Calculated properties

formula, symmetry, theory, volume [Å³ per atom]
PdPtCuSn, F-43m, r2SCAN, 15.5
Ag8Ga6Sn, R-3, r2SCAN, 18.7
Ca3CuGa3Si2, P-62m, r2SCAN, 19.7
CsRbSnSe3, C2/m, r²SCAN+rVV10, 37.5